First-principles data

Within ωB97X-D3(BJ), gaseous IrOCl4 (name: tetrachlorooxoiridium) is found to have a largest ∠Cl–Ir–O of 116 deg.